First-principles data

When interstitial Ru inside the layer in free-standing monolayer 2H-WS2 is calculated with HSE06 (remark: its charges may be different centres), the equilibrium charge state at midgap is 0.00 e, the maximum stable defect charge q<sub>max</sub> is 1 e and the minimum stable charge state is 0.00 e.